Compound & System & Theory & Remark & Harmonic freq. (intensity-weighted avg.) [cm⁻¹] \\
\hline
amorphous SiO2 with 4.1 OH per nm² & band of the O-H stretch of OH bonded to Si (2 modes per cell) at the reacting site before the step O-H* + SiMe3(NC4H8) → O-SiMe2(NC4H8)* + CH4, 1.5 nm² cell & PBEsol & such values missed their lab check in r2SCAN+rVV10; one small patch, and a learned potential made the glass & 3741 \\